Relaxed structures from a DFT study of Ga on As's site near the interface of HfO2 on GaAs(110)

They can include metastable forms and reference structures, such as a clean host or a free molecule. Learned potentials proposed many of the starting structures, and made any amorphous part.

A periodic cell (As47Ga49H4Hf39O78), relaxed in r2SCAN:
217
Lattice="11.3358 0 0 0 12.0234 0 -0.0142 0.5917 27.5038" pbc="T T T"
Ga 8.207 2.273 0.118
As 1.233 0.111 0.298
As 6.889 4.373 0.287
Ga 2.814 2.055 0.433
As 1.294 4.045 0.42
Ga 8.683 10.382 0.481
Ga 8.486 6.173 0.623
As 7.322 8.33 0.647
Ga 2.646 10.16 0.574
As 1.28 8.084 0.714
Ga 2.607 6.027 0.798
Ga 5.829 0.198 2.204
As 9.8 2.183 2.201
Ga 0.005 0.236 2.403
As 4.277 2.127 2.414
Ga 5.642 4.178 2.416
As 4.292 10.254 2.37
Ga 11.29 4.096 2.459
As 4.299 6.209 2.498
Ga 5.67 8.247 2.493
As 9.928 6.149 2.559
As 9.944 10.26 2.554
Ga 11.237 8.208 2.697
Ga 8.488 2.167 4.309
As 1.416 0.225 4.424
As 7.05 0.183 4.364
As 1.445 4.162 4.405
As 7.052 4.155 4.428
Ga 2.854 10.254 4.408
Ga 2.908 2.172 4.455
Ga 2.842 6.192 4.491
Ga 8.435 6.171 4.495
As 1.459 8.218 4.545
As 7.066 8.207 4.486
Ga 8.461 10.226 4.494
As 9.899 2.194 6.337
Ga 5.664 0.2 6.403
Ga 11.309 0.186 6.428
Ga 11.314 4.205 6.373
As 9.907 6.21 6.441
As 4.24 10.224 6.435
As 4.228 2.181 6.51
Ga 5.662 4.167 6.468
As 4.265 6.188 6.489
Ga 0.005 8.206 6.517
Ga 5.651 8.216 6.482
As 9.916 10.197 6.463
As 1.405 4.217 8.341
Ga 8.475 2.196 8.352
Ga 8.502 6.202 8.448
Ga 2.818 10.234 8.449
As 1.358 12.202 8.444
As 7.093 12.187 8.401
Ga 2.749 2.183 8.536
As 7.079 4.209 8.471
Ga 2.853 6.194 8.502
As 1.443 8.196 8.497
As 7.088 8.217 8.473
Ga 8.532 10.2 8.487
Ga 4.391 2.2 10.264
As 9.946 2.208 10.333
Ga 0.026 4.202 10.323
Ga 5.644 12.203 10.417
Ga 5.605 4.22 10.495
As 9.928 6.193 10.451
As 4.279 6.258 10.515
Ga 0.059 8.151 10.513
Ga 5.645 8.258 10.455
As 4.208 10.214 10.462
As 9.988 10.157 10.505
Ga 11.326 12.215 10.49
As 7.314 12.165 12.22
Ga 8.482 2.289 12.263
As 1.547 4.209 12.279
As 7.074 4.246 12.441
Ga 8.417 6.25 12.377
As 7.03 8.247 12.464
Ga 8.594 10.118 12.512
Ga 2.763 10.193 12.468
Ga 3.016 6.183 12.633
As 1.455 8.118 12.564
As 1.325 12.186 12.622
Ga 2.675 2.152 12.922
Ga 5.693 12.023 13.918
Ga 0.013 4.504 14.139
As 10.04 2.349 14.192
As 9.705 6.254 14.421
Ga 11.211 8.199 14.433
As 4.131 10.22 14.424
As 4.433 2.086 14.508
Ga 5.744 4.232 14.499
Ga 5.663 8.258 14.518
Ga 11.097 12.221 14.643
As 9.801 10.176 14.701
As 4.302 6.203 14.763
H 9.019 2.444 15.306
O 1.196 5.039 15.416
O 6.474 11.67 15.606
H 6.594 8.499 15.748
O 7.04 4.143 15.952
O 0.436 8.02 16.332
O 0.088 0.728 16.513
Hf 4.393 11.916 16.623
Hf 8.349 5.631 16.742
Hf 1.579 6.247 16.823
O 8.68 7.898 17.216
O 9.076 3.832 17.314
Hf 10.263 9.069 17.335
O 3.095 1.211 17.42
O 6.544 6.31 17.433
Hf 7.259 11.63 17.387
O 5.869 1.21 17.458
O 2.753 10.761 17.491
Hf 10.403 2.345 17.649
Hf 6.937 2.884 17.616
O 3.244 7.491 17.637
O 8.542 1.324 17.674
O 2.9 4.921 17.718
O 5.103 3.791 17.841
O 5.389 10.522 17.793
O 8.997 10.665 17.817
O 0.232 5.529 18.031
Hf 4.651 5.95 18.013
Hf 1.312 12.2 18.052
O 1.096 2.472 18.2
Hf 3.224 3.023 18.384
Hf 3.716 9.295 18.488
O 0.085 10.426 18.678
O 8.727 5.961 18.751
Hf 7.434 7.582 18.935
O 10.824 0.941 19.13
O 10.648 7.939 19.056
O 5.291 7.773 19.233
O 7.265 11.803 19.486
Hf 10.562 5.931 19.641
Hf 9.344 11.697 19.609
O 7.169 3.229 19.655
O 10.433 3.468 19.674
O 2.166 9.069 19.867
O 7.714 9.288 19.887
O 1.954 0.683 19.972
O 4.36 2.144 20.033
O 4.936 5.235 19.977
O 2.267 3.751 20.054
O 4.212 10.372 20.226
Hf 0.734 2.413 20.44
Hf 0.177 9.154 20.378
Hf 6.29 10.486 20.646
O 7.261 6.83 20.83
Hf 8.789 3.399 20.932
O 8.944 1.255 20.971
Hf 5.543 3.454 20.969
O 0.683 6.39 21.037
O 10.148 10.605 21.091
Hf 3.504 0.588 21.242
O 9.422 5.288 21.23
Hf 5.271 6.796 21.269
O 3.299 7.067 21.45
Hf 2.274 5.168 21.56
O 5.437 12.109 21.613
O 10.054 8.039 21.685
Hf 3.136 9.164 21.75
O 5.303 8.827 21.88
O 0.173 1.279 22.084
O 0.894 3.7 22.111
O 7.23 4.339 22.118
O 4.12 4.286 22.241
O 1.15 8.918 22.238
O 7.544 10.857 22.338
O 2.901 1.872 22.576
Hf 8.189 6.263 22.584
O 3.063 11.063 22.572
O 5.939 2.316 22.707
Hf 9.203 9.574 22.742
Hf 9.674 0.891 22.865
O 9.331 2.989 22.855
Hf 0.208 7.247 23.07
O 5.881 6.502 23.185
O 7.75 8.266 23.343
O 1.786 5.89 23.382
Hf 6.266 12.272 23.41
O 10.001 6.05 23.623
Hf 0.945 2.422 23.748
O 10.035 11.141 23.801
Hf 5.809 8.647 23.919
O 3.539 8.815 23.942
Hf 4.231 3.044 23.96
Hf 7.61 3.183 24.016
O 7.919 1.136 24.05
O 10.263 8.599 24.182
O 5.544 10.602 24.305
O 4.594 0.959 24.489
O 7.82 5.325 24.486
O 10.714 1.448 24.613
Hf 3.414 11.389 24.564
O 1.722 12.449 24.667
O 2.43 3.217 24.83
O 4.014 5.042 24.791
O 0.186 4.219 24.888
O 5.927 3.528 25.015
Hf 5.826 5.679 25.207
O 0.886 7.275 25.168
Hf 2.038 5.253 25.292
O 0.963 9.879 25.326
Hf 9.824 5.088 25.388
Hf 11.306 11.672 25.404
O 5.687 7.618 25.567
Hf 2.553 8.54 25.67
O 8.821 3.372 25.789
Hf 10.73 8.579 26.092
O 3.418 10.317 26.313
O 3.112 6.77 26.425
O 9.733 6.793 26.566
O 10.006 10.432 26.599
H 3.864 2.629 26.789
H 6.408 8.905 26.954
As 7.024 0.713 27.501

A periodic cell (As47Ga49H4Hf39O78), relaxed in r2SCAN:
217
Lattice="11.3358 0 0 0 12.0234 0 -0.0142 0.5917 27.5038" pbc="T T T"
Ga 8.2 2.281 0.114
As 1.228 0.117 0.298
As 6.884 4.383 0.285
Ga 2.81 2.06 0.413
As 1.292 4.053 0.418
Ga 8.677 10.387 0.48
Ga 8.478 6.183 0.618
As 7.312 8.339 0.645
Ga 2.641 10.164 0.573
As 1.276 8.09 0.718
Ga 2.604 6.034 0.797
Ga 5.824 0.209 2.197
As 9.795 2.196 2.199
Ga -0.002 0.247 2.4
As 4.275 2.141 2.385
Ga 5.638 4.195 2.41
As 4.288 10.266 2.37
Ga 11.281 4.113 2.451
As 4.291 6.225 2.502
Ga 5.669 8.259 2.495
As 9.924 6.167 2.552
As 9.938 10.271 2.556
Ga 11.234 8.222 2.697
Ga 8.489 2.184 4.307
As 1.407 0.243 4.421
As 7.051 0.198 4.356
Ga 2.896 2.193 4.407
As 1.436 4.184 4.395
As 7.053 4.175 4.419
Ga 2.848 10.272 4.403
Ga 2.831 6.215 4.493
Ga 8.442 6.184 4.494
As 7.068 8.22 4.489
Ga 8.458 10.242 4.497
As 1.442 8.246 4.558
As 9.898 2.214 6.34
Ga 5.648 0.225 6.377
Ga 11.314 0.209 6.439
As 4.228 2.21 6.429
Ga -0.003 4.215 6.383
As 9.915 6.228 6.445
As 4.234 10.242 6.432
Ga 5.665 4.192 6.454
As 4.258 6.212 6.488
Ga 5.648 8.235 6.479
Ga 11.321 8.235 6.533
As 9.883 10.242 6.492
As 1.435 4.207 8.345
As 1.371 0.212 8.449
As 7.032 0.248 8.412
Ga 8.491 2.241 8.364
Ga 8.517 6.225 8.449
Ga 2.795 10.247 8.435
Ga 2.855 2.171 8.469
As 7.085 4.247 8.455
Ga 2.846 6.204 8.502
As 1.421 8.211 8.511
As 7.084 8.245 8.475
Ga 8.499 10.242 8.529
As 9.97 2.229 10.335
Ga 4.181 2.27 10.44
Ga 0.084 4.207 10.351
Ga 5.604 4.183 10.447
Ga 5.609 12.138 10.435
As 9.935 6.193 10.454
As 4.274 6.253 10.509
Ga 0.041 8.162 10.536
Ga 5.657 8.251 10.462
As 4.154 10.204 10.474
As 9.976 10.202 10.522
Ga 0.031 12.237 10.529
As 7.273 12.21 12.211
Ga 8.492 2.316 12.252
As 1.616 4.109 12.272
As 7.043 4.241 12.433
Ga 8.416 6.23 12.383
As 7.026 8.242 12.472
Ga 8.571 10.12 12.526
Ga 2.719 10.186 12.517
Ga 3.021 1.996 12.641
Ga 2.998 6.126 12.628
As 1.45 8.091 12.57
As 1.355 12.213 12.656
Ga 5.699 12.091 13.968
Ga 0.063 4.447 14.112
As 10.043 2.319 14.185
As 9.727 6.202 14.406
Ga 11.192 8.166 14.426
As 4.164 10.23 14.417
Ga 5.727 4.176 14.522
Ga 5.648 8.241 14.526
As 4.388 2.066 14.64
Ga 11.123 12.202 14.643
As 9.799 10.165 14.691
As 4.298 6.18 14.753
H 9.028 2.434 15.304
O 1.195 5.03 15.412
O 6.518 11.649 15.611
H 6.602 8.467 15.741
O 7.045 4.133 15.96
O 0.427 8.016 16.323
O 0.09 0.714 16.521
Hf 4.389 11.921 16.637
Hf 8.352 5.616 16.738
Hf 1.585 6.243 16.813
O 8.68 7.884 17.209
O 9.085 3.821 17.312
Hf 10.258 9.059 17.336
O 6.545 6.3 17.433
Hf 7.256 11.611 17.401
O 3.097 1.185 17.48
O 5.878 1.191 17.481
O 2.748 10.746 17.488
Hf 10.406 2.331 17.647
Hf 6.94 2.869 17.621
O 3.247 7.485 17.633
O 8.549 1.312 17.69
O 2.903 4.915 17.711
O 5.393 10.51 17.8
O 9 10.654 17.826
O 5.108 3.781 17.853
O 0.242 5.533 18.029
Hf 4.652 5.942 18.012
Hf 1.31 12.187 18.066
O 1.097 2.467 18.204
Hf 3.223 3.021 18.387
Hf 3.715 9.288 18.487
O 8.729 5.949 18.749
O 0.086 10.418 18.683
Hf 7.434 7.57 18.931
O 10.827 0.94 19.14
O 10.639 7.933 19.057
O 5.289 7.762 19.234
O 7.272 11.798 19.505
Hf 10.564 5.92 19.637
Hf 9.345 11.697 19.612
O 7.171 3.224 19.659
O 10.435 3.47 19.678
O 2.164 9.059 19.868
O 7.702 9.277 19.884
O 1.942 0.672 19.991
O 4.355 2.141 20.043
O 4.929 5.231 19.981
O 2.266 3.751 20.055
O 4.207 10.368 20.227
Hf 0.733 2.411 20.442
Hf 0.175 9.146 20.377
Hf 6.286 10.481 20.646
O 7.26 6.821 20.828
Hf 8.791 3.398 20.935
O 8.946 1.256 20.977
Hf 5.541 3.452 20.969
O 0.681 6.392 21.036
O 10.146 10.599 21.093
Hf 3.5 0.587 21.247
O 9.423 5.288 21.233
Hf 5.269 6.794 21.267
O 3.298 7.065 21.453
Hf 2.273 5.168 21.56
O 5.433 12.105 21.617
O 10.05 8.037 21.689
Hf 3.133 9.163 21.749
O 5.3 8.825 21.881
O 0.17 1.282 22.091
O 0.893 3.701 22.113
O 7.229 4.337 22.12
O 4.118 4.283 22.244
O 1.148 8.918 22.24
O 7.539 10.851 22.343
O 2.898 1.87 22.583
Hf 8.19 6.263 22.583
O 3.061 11.06 22.578
O 5.938 2.315 22.71
Hf 9.201 9.575 22.744
Hf 9.671 0.894 22.87
O 9.33 2.992 22.861
Hf 0.205 7.248 23.07
O 5.88 6.502 23.185
O 7.749 8.265 23.343
O 1.783 5.892 23.382
Hf 6.265 12.27 23.411
O 9.999 6.051 23.625
Hf 0.941 2.425 23.75
O 10.033 11.142 23.804
Hf 5.81 8.649 23.918
O 3.538 8.811 23.943
Hf 4.228 3.045 23.962
Hf 7.604 3.184 24.013
O 7.916 1.137 24.054
O 10.26 8.601 24.185
O 5.541 10.602 24.31
O 4.594 0.96 24.492
O 7.819 5.325 24.486
O 10.711 1.451 24.619
Hf 3.413 11.394 24.565
O 1.72 12.451 24.673
O 2.426 3.223 24.829
O 4.01 5.047 24.792
O 0.183 4.221 24.891
O 5.924 3.532 25.017
Hf 5.824 5.683 25.202
O 0.883 7.278 25.171
Hf 2.035 5.258 25.29
O 0.959 9.88 25.331
Hf 9.82 5.09 25.389
Hf 11.302 11.676 25.405
O 5.69 7.621 25.568
Hf 2.551 8.543 25.667
O 8.817 3.376 25.794
Hf 10.727 8.582 26.092
O 3.414 10.32 26.316
O 3.111 6.777 26.428
O 9.728 6.797 26.567
O 10.001 10.435 26.603
H 3.853 2.626 26.764
H 6.394 8.919 26.956
As 7.02 0.72 27.5

A periodic cell (As47Ga49H4Hf39O78, charge +1, net moment 1 μB), relaxed in r2SCAN:
217
Lattice="11.3358 0 0 0 12.0234 0 -0.0142 0.5917 27.5038" pbc="T T T"
As 7.058 0.113 0.001
Ga 8.209 2.273 0.1
As 1.266 0.11 0.308
As 6.904 4.374 0.288
Ga 2.841 2.05 0.443
As 1.344 4.04 0.446
Ga 8.703 10.375 0.483
Ga 8.513 6.161 0.628
Ga 2.67 10.152 0.573
As 1.302 8.082 0.72
As 7.351 8.318 0.652
Ga 2.64 6.033 0.801
Ga 5.862 0.189 2.201
As 9.825 2.181 2.201
Ga 0.028 0.237 2.399
As 4.323 2.126 2.427
Ga 5.678 4.185 2.416
As 4.328 10.246 2.37
Ga 11.319 4.088 2.458
As 4.337 6.216 2.504
Ga 5.72 8.245 2.505
As 9.966 6.144 2.561
As 9.976 10.258 2.557
Ga 11.266 8.206 2.694
Ga 8.532 2.165 4.307
As 1.451 0.218 4.432
As 7.097 0.179 4.356
Ga 2.923 2.169 4.435
As 1.485 4.166 4.417
As 7.097 4.157 4.425
Ga 2.889 10.244 4.394
Ga 2.876 6.203 4.484
Ga 8.495 6.16 4.501
As 1.485 8.221 4.546
As 7.128 8.205 4.502
Ga 8.517 10.233 4.503
Ga 0.028 0.201 6.44
Ga 5.721 0.154 6.383
As 9.937 2.192 6.358
Ga 0.036 4.182 6.388
As 4.265 10.214 6.427
As 4.335 2.184 6.483
Ga 5.722 4.217 6.456
As 4.291 6.204 6.486
As 9.964 6.201 6.465
Ga 0.043 8.206 6.519
Ga 5.694 8.218 6.477
As 9.965 10.209 6.494
Ga 2.705 2.178 8.26
Ga 8.505 2.199 8.365
As 1.465 4.241 8.424
Ga 2.866 10.193 8.449
As 7.122 12.187 8.384
As 7.119 4.222 8.453
Ga 2.905 6.237 8.509
Ga 8.534 6.215 8.451
As 1.442 8.197 8.514
As 7.108 8.221 8.475
Ga 8.56 10.195 8.505
As 1.417 12.184 8.534
As 9.961 2.212 10.342
Ga 5.623 12.132 10.328
Ga 0.037 4.207 10.397
Ga 5.577 4.228 10.383
As 9.933 6.197 10.452
As 4.273 6.264 10.535
Ga 0.064 8.151 10.545
Ga 5.67 8.245 10.462
As 4.191 10.178 10.482
As 9.995 10.167 10.515
Ga -0.003 12.222 10.584
Ga 4.359 2.178 10.672
As 7.258 12.183 12.178
Ga 8.466 2.291 12.251
As 1.502 4.195 12.34
As 7.017 4.222 12.395
Ga 8.391 6.228 12.359
As 7.026 8.24 12.466
Ga 8.572 10.121 12.509
Ga 2.725 10.2 12.508
Ga 2.772 2.105 12.631
As 1.443 8.112 12.587
Ga 2.98 6.153 12.658
As 1.304 12.194 12.69
Ga 5.677 12.055 13.929
As 9.983 2.341 14.2
Ga 11.299 4.501 14.166
As 9.652 6.249 14.417
Ga 11.164 8.193 14.432
As 4.143 10.217 14.42
As 4.364 2.085 14.474
Ga 5.712 4.198 14.5
Ga 5.648 8.243 14.52
As 9.753 10.176 14.697
Ga 11.056 12.219 14.665
As 4.293 6.19 14.758
H 8.937 2.427 15.288
O 1.154 5.059 15.424
O 6.48 11.679 15.594
H 6.597 8.48 15.735
O 7.016 4.135 15.939
O 0.394 8.024 16.32
O 0.054 0.732 16.52
Hf 4.371 11.919 16.622
Hf 8.319 5.632 16.745
Hf 1.55 6.255 16.835
O 8.653 7.897 17.22
O 9.046 3.831 17.313
Hf 10.234 9.07 17.344
O 3.071 1.218 17.408
O 5.845 1.208 17.449
O 6.518 6.306 17.433
Hf 7.239 11.631 17.386
O 2.736 10.768 17.49
Hf 6.914 2.883 17.611
O 3.223 7.495 17.632
O 8.52 1.326 17.682
Hf 10.378 2.35 17.663
O 2.875 4.923 17.716
O 5.079 3.791 17.837
O 5.37 10.523 17.779
O 8.98 10.671 17.815
O 0.208 5.531 18.04
Hf 4.626 5.95 18.016
Hf 1.29 12.205 18.053
O 1.075 2.472 18.203
Hf 3.201 3.025 18.381
Hf 3.699 9.298 18.486
O 0.068 10.43 18.678
O 8.705 5.962 18.754
Hf 7.409 7.582 18.938
O 10.805 0.943 19.14
O 10.63 7.946 19.058
O 5.269 7.772 19.234
O 7.245 11.804 19.487
Hf 10.539 5.94 19.648
Hf 9.322 11.7 19.613
O 7.151 3.229 19.652
O 10.413 3.468 19.677
O 2.152 9.073 19.866
O 7.698 9.29 19.883
O 1.939 0.686 19.972
O 4.341 2.144 20.031
O 4.917 5.235 19.977
O 2.248 3.751 20.055
O 4.2 10.375 20.223
Hf 0.717 2.414 20.444
Hf 0.164 9.162 20.378
Hf 6.276 10.486 20.65
O 7.243 6.833 20.834
Hf 8.77 3.399 20.933
O 8.926 1.257 20.979
Hf 5.525 3.454 20.964
O 0.667 6.39 21.042
O 10.133 10.608 21.094
Hf 3.491 0.589 21.241
O 9.406 5.288 21.233
Hf 5.253 6.792 21.273
O 3.283 7.069 21.452
Hf 2.259 5.166 21.56
O 5.425 12.113 21.613
O 10.043 8.042 21.688
Hf 3.125 9.166 21.747
O 5.292 8.827 21.88
O 0.164 1.279 22.091
O 0.885 3.699 22.12
O 7.213 4.342 22.117
O 4.108 4.288 22.241
O 1.139 8.923 22.239
O 7.533 10.856 22.341
O 2.893 1.872 22.582
Hf 8.178 6.266 22.583
O 3.055 11.064 22.575
O 5.931 2.32 22.709
Hf 9.195 9.578 22.746
Hf 9.665 0.898 22.871
O 9.319 2.994 22.857
Hf 0.202 7.25 23.068
O 5.869 6.506 23.191
O 7.743 8.268 23.344
O 1.776 5.889 23.384
Hf 6.258 12.275 23.408
O 9.994 6.053 23.62
Hf 0.944 2.419 23.754
O 10.031 11.144 23.807
Hf 5.804 8.653 23.917
O 3.535 8.813 23.939
Hf 4.223 3.047 23.959
Hf 7.592 3.186 24.008
O 7.909 1.14 24.055
O 10.255 8.6 24.19
O 5.535 10.606 24.305
O 4.59 0.963 24.494
O 7.81 5.327 24.485
O 10.71 1.452 24.621
Hf 3.413 11.393 24.563
O 1.718 12.451 24.673
O 2.428 3.214 24.846
O 4.005 5.048 24.784
O 0.183 4.224 24.907
O 5.917 3.535 25.021
Hf 5.815 5.688 25.199
O 0.888 7.278 25.173
Hf 2.034 5.254 25.291
O 0.965 9.878 25.333
Hf 9.814 5.089 25.379
Hf 11.303 11.673 25.399
O 5.686 7.627 25.571
Hf 2.56 8.539 25.664
O 8.813 3.372 25.788
Hf 10.739 8.576 26.09
O 3.424 10.315 26.314
O 3.118 6.771 26.428
O 9.747 6.782 26.573
O 10.018 10.434 26.611
H 3.906 2.625 26.816
H 6.428 8.876 26.965

A periodic cell (As47Ga49H4Hf39O78, charge +4), relaxed in r2SCAN:
217
Lattice="11.3358 0 0 0 12.0234 0 -0.0142 0.5917 27.5038" pbc="T T T"
Ga 8.185 2.26 0.092
As 1.251 0.111 0.297
As 6.893 4.365 0.292
Ga 2.82 2.048 0.418
As 1.322 4.035 0.438
Ga 8.681 10.374 0.462
Ga 8.487 6.164 0.611
As 7.33 8.321 0.633
Ga 2.648 10.15 0.561
As 1.295 8.076 0.726
Ga 2.62 6.023 0.794
Ga 5.836 0.19 2.163
As 9.807 2.182 2.181
Ga 0.005 0.241 2.373
As 4.306 2.13 2.396
Ga 11.289 4.093 2.43
Ga 5.653 4.187 2.394
As 4.309 10.251 2.353
As 4.324 6.22 2.488
As 9.947 6.15 2.541
Ga 5.696 8.252 2.467
As 9.959 10.263 2.535
Ga 11.24 8.211 2.671
As 7.083 0.185 4.322
Ga 8.508 2.171 4.264
As 1.435 0.227 4.403
Ga 2.9 2.181 4.377
As 1.466 4.178 4.381
As 7.089 4.168 4.401
Ga 2.847 6.214 4.436
Ga 2.863 10.254 4.353
Ga 8.469 6.179 4.457
As 1.464 8.232 4.527
As 7.109 8.217 4.465
Ga 8.495 10.239 4.46
Ga 5.689 0.161 6.309
As 9.936 2.21 6.306
Ga 0.016 4.213 6.333
Ga 0.011 0.212 6.393
As 4.326 2.197 6.422
Ga 5.679 4.238 6.382
As 4.28 6.227 6.441
As 9.947 6.225 6.423
Ga 5.685 8.235 6.421
As 4.254 10.223 6.39
Ga 0.033 8.228 6.493
As 9.948 10.226 6.457
Ga 2.62 2.201 8.077
As 7.136 0.208 8.307
Ga 8.55 2.211 8.307
As 7.133 4.215 8.372
As 1.443 4.268 8.372
Ga 2.892 6.248 8.43
Ga 8.54 6.257 8.405
As 7.093 8.246 8.436
Ga 2.869 10.238 8.391
As 1.406 0.182 8.495
As 1.463 8.229 8.492
Ga 8.567 10.205 8.463
As 9.965 2.217 10.31
Ga 0.025 4.207 10.332
Ga 5.838 12.04 10.302
Ga 5.838 4.494 10.371
As 9.954 6.217 10.399
Ga 5.679 8.287 10.417
As 4.214 6.274 10.515
Ga 0.095 8.172 10.511
As 10.018 10.187 10.47
As 4.175 10.275 10.468
Ga 0.013 12.247 10.538
Ga 5.177 2.223 11.706
As 7.33 12.194 12.228
Ga 8.585 2.311 12.276
As 1.501 4.272 12.289
Ga 8.471 6.331 12.311
As 7.009 8.265 12.434
As 7.101 4.236 12.46
Ga 8.666 10.051 12.48
Ga 2.734 10.222 12.52
As 1.434 8.146 12.578
Ga 2.994 6.212 12.687
As 1.251 12.18 12.702
Ga 2.443 2.205 13.04
Ga 5.732 11.842 13.954
As 4.54 2.13 14.201
As 10.027 2.388 14.234
Ga 11.317 4.566 14.163
As 9.639 6.264 14.409
Ga 5.683 8.242 14.529
Ga 11.163 8.214 14.457
As 4.104 10.167 14.461
Ga 5.75 4.341 14.559
As 9.696 10.179 14.699
Ga 10.986 12.218 14.728
As 4.285 6.242 14.766
H 8.946 2.552 15.275
O 1.22 5.148 15.353
O 6.448 11.638 15.633
H 6.66 8.496 15.709
O 7.026 4.136 15.928
O 0.377 8.038 16.312
O 0.04 0.708 16.525
Hf 4.392 11.857 16.702
Hf 8.324 5.66 16.798
Hf 1.527 6.248 16.878
O 8.654 7.867 17.228
O 3.065 1.223 17.309
O 9.015 3.83 17.338
O 5.833 1.2 17.449
O 6.503 6.288 17.433
Hf 10.237 9.044 17.404
Hf 7.277 11.645 17.431
O 2.755 10.753 17.532
O 8.505 1.331 17.647
Hf 6.906 2.881 17.63
O 3.193 7.464 17.645
Hf 10.371 2.368 17.72
O 2.852 4.902 17.712
O 5.058 3.782 17.794
O 5.379 10.503 17.839
O 9.001 10.666 17.818
O 0.121 5.491 17.977
Hf 4.615 5.92 18.052
Hf 1.284 12.186 18.06
O 1.07 2.453 18.189
Hf 3.188 2.993 18.386
Hf 3.689 9.251 18.544
O 0.074 10.407 18.701
O 8.683 5.959 18.791
Hf 7.379 7.574 18.98
O 10.8 0.921 19.144
O 10.642 7.912 19.066
O 5.251 7.755 19.238
O 7.261 11.789 19.493
O 7.141 3.206 19.654
O 10.411 3.449 19.681
Hf 10.534 5.899 19.663
Hf 9.34 11.669 19.662
O 1.957 0.69 19.947
O 2.15 9.04 19.89
O 7.71 9.287 19.879
O 4.338 2.128 20.008
O 4.932 5.211 19.969
O 2.235 3.739 20.053
O 4.193 10.35 20.256
Hf 0.168 9.121 20.417
Hf 0.721 2.392 20.473
Hf 6.272 10.465 20.669
O 7.223 6.827 20.856
O 8.934 1.235 20.987
Hf 5.518 3.421 20.978
Hf 8.758 3.384 20.957
O 0.665 6.38 21.022
O 10.15 10.579 21.122
O 9.4 5.27 21.239
Hf 3.491 0.567 21.251
Hf 5.236 6.74 21.323
O 3.275 7.047 21.452
Hf 2.245 5.151 21.568
O 5.431 12.109 21.603
O 10.042 8.023 21.701
Hf 3.13 9.145 21.785
O 5.297 8.791 21.889
O 0.163 1.26 22.103
O 0.87 3.685 22.124
O 7.206 4.329 22.119
O 4.117 4.304 22.231
O 1.141 8.897 22.262
O 7.525 10.834 22.344
O 2.895 1.873 22.564
Hf 8.171 6.252 22.606
O 3.05 11.056 22.588
O 5.921 2.309 22.715
Hf 9.191 9.557 22.769
Hf 9.658 0.883 22.895
O 9.308 2.98 22.869
Hf 0.191 7.231 23.092
O 5.87 6.485 23.22
O 1.762 5.874 23.386
O 7.742 8.247 23.361
Hf 6.248 12.264 23.415
O 9.985 6.03 23.629
Hf 0.93 2.41 23.772
O 10.018 11.129 23.823
Hf 5.805 8.642 23.935
O 3.535 8.786 23.941
Hf 4.216 3.043 23.964
Hf 7.583 3.174 24.028
O 7.897 1.125 24.063
O 10.253 8.581 24.202
O 5.521 10.597 24.305
O 4.582 0.961 24.496
O 7.803 5.31 24.5
O 10.697 1.44 24.632
Hf 3.403 11.396 24.577
O 1.708 12.451 24.677
O 2.422 3.203 24.847
O 3.995 5.039 24.783
O 0.176 4.206 24.911
O 5.905 3.522 25.031
Hf 5.802 5.676 25.222
O 0.883 7.262 25.184
Hf 2.026 5.244 25.295
O 0.961 9.866 25.341
Hf 9.809 5.073 25.393
Hf 11.296 11.658 25.408
O 5.675 7.618 25.586
Hf 2.557 8.527 25.667
O 8.805 3.356 25.799
Hf 10.734 8.565 26.104
O 3.417 10.305 26.319
O 3.113 6.758 26.433
O 9.735 6.773 26.58
O 10.01 10.422 26.619
H 3.894 2.624 26.804
H 6.406 8.883 26.95
As 7.018 0.698 27.481
